- PrHg2 (P6/mmm): DFT (r2SCAN) atomic volume 26 Å^3/atom
- AcRhF6 (R-3): DFT (r2SCAN) atomic volume 13 Å^3/atom
- CaIn$_{2}$Te (I4/mmm): DFT-PBEsol atomic volume 30 Å^3/atom
- TaRu$_{2}$Al$_{2}$ (I4/mmm): DFT-PBEsol atomic volume 14 Å^3/atom